amorphous Al2O3 with 7.2 OH per nm², reaction O-H* + GeH4 → O-GeH3* + H2, 1.11 nm² cell
functional: optB88-vdW//r2SCAN+rVV10
remark: not checked against measurements; one patch of a glass that a learned potential made; other bonds change too; the slab has a lower form
reaction energy with the products still adsorbed, referenced to the separated reactants: -0.38 eV
reaction energy between isolated reactants and isolated products: -0.29 eV
ΔE_des (gaseous product): 0.09 eV

the reaction MoO2Cl2* + Si* → MoO2Cl* + SiCl* on Si-terminated Mo5Si3(110)
functional: rev-vdW-DF2
remark: this method missed its lab check; a lower minimum lies just before the saddle
activation energy E_a (reference: reactants adsorbed separately): 0.53 eV

reaction of adsorbed TiI₄ with adsorbed AlH₃ to give adsorbed AlH₃I and adsorbed TiI₃ on Al-terminated γ-TiAl(110)
functional: harmonic transition-state theory on r2SCAN+rVV10//rev-vdW-DF2
remark: the same calculation in rev-vdW-DF2 missed its lab check on barriers; a bond is so stretched that an adsorbate may be little more than its pieces; the energy of spin polarization is rev-vdW-DF2's; only an estimate, as no saddle converged; the slab's lower magnetic state isn't used; further bonds break past the saddle
log10 k_b (s⁻¹ per site, unit coverages) at 300 °C: -6.0

Ru(EtCp)2 adsorbed on hydroxylated anatase TiO2(001), with 4.7 terminal OH per nm², intact molecule, surface coverage 0.78 nm^-2
functional: RPBE-D3//r2SCAN+rVV10
remark: not checked against measurements; the real surface's reconstruction is left out
adsorption energy E_ads (negative = exothermic): -1.18 eV

wurtzite ZnO, H–Cu defect pair (Hᵢ–Cu_Zn), charge +1, Cs symmetry, local vibrational mode: the 2nd highest of 4, a bend or wag of H across its bond to O
functional: r2SCAN
proportion of the vibrational mode's kinetic energy localised on the hydrogen of the defect: 0.87
normalized kinetic energy distribution (KED) weight in the mode for a neighboring O atom 0.97 Å away from the defect's H: 0.08
inclination to the c axis of the motion of the hydrogen atom in the defect: 79 °

the gas-phase dissociation Te(NH2) → Te + NH2
functional: PBE0-D3(BJ)//ωB97X-D3(BJ)
remark: not checked against measurements
BDE(0 K): 2.26 eV

hexagonal ReB₂, (10-11)-oriented single crystal, current direction [-12-10], completely diffuse boundary scattering at the surfaces
functional: r2SCAN + a Boltzmann size-effect model
remark: not checked against measurements; its bulk resistivity comes from a calculation that missed its lab check
resistivity of a 5 nm wide square wire at 295 K: 44.5 μΩ cm
resistivity of a 10 nm wide square wire at 295 K: 28.5 μΩ cm
resistivity of a 20 nm wide square wire at 295 K: 20.4 μΩ cm

NH₂/NH-terminated β-Si₃N₄(0001) (6.0 NH₂/nm², 6.0 NH/nm²), etch step (*N)2(*NH)SiCl + HF(g) → (*N)2SiClF···*NH2 (HF adding across the Si-N back bond (to *NH)), 1.50 nm² supercell
functional: HSE06-D3(BJ)//r2SCAN+rVV10
calculated energy gap E_g of the thin slab with its surface states prior to the reaction: 4.36 eV
energy of the highest occupied state of the initial slab, referenced to vacuum: -5.13 eV
vacuum-referenced lowest unoccupied eigenvalue of the slab prior to the step: -0.77 eV
calculated thin-slab energy gap at the reaction saddle point, taking surface states into account: 4.46 eV
calculated energy gap E_g of the thin slab with its surface states after reaction, before product desorption: 4.44 eV

amorphous HfO2 with 6.7 OH per nm², reaction O-H* + HfCl4 → O-HfCl3* + HCl at a full inhibitor layer of pyrrole (bound by pyrrole + OH* → C4H4N* + H2O; 3.3 per nm²), less one molecule per cell,, 1.19 nm² cell
functional: ωB97M-V//r2SCAN+rVV10
remark: not checked against measurements; one patch of a glass that a learned potential made
apparent activation energy relative to the separated reactants: -0.85 eV
activation energy E_a referenced to the adsorbed state: 1.60 eV
change in transition-state energy on inhibition, inhibited minus uninhibited, most favourable site on each surface: 0.75 eV
reaction energy with the products still adsorbed, referenced to the separated reactants: -1.04 eV
reaction energy between isolated reactants and isolated products: -0.85 eV

gaseous Al(C5Me5), name: (pentamethylcyclopentadienyl)aluminium
functional: ωB97M-V//ωB97X-D3(BJ)
spin degeneracy of the electronic ground state: 1

breaking of the Si-O bond of Si(OH)₃-OH with HCl as the aqueous etchant, 1 mol dm⁻³ preassociated etchant, 3 further water molecules treated explicitly, direct adduct-free route, not the lowest-lying one located
functional: DLPNO-CCSD(T)/CBS//B3LYP-D4 plus ωB97M-V/SMD solvation
remark: this method missed its lab check
overall free-energy barrier ΔG‡ (25 °C, largest climb from the reactants or any earlier minimum): 69.7 kJ mol⁻¹

Σ5 (210)[001] symmetric tilt grain boundary in diamond-cubic Si
functional: r2SCAN
remark: from thin grains and few k-points, so it can be tenths of an eV off
highest occupied level vs. bulk VBM: -0.06 eV
energy of the lowest empty state relative to the bulk conduction-band edge: 0.06 eV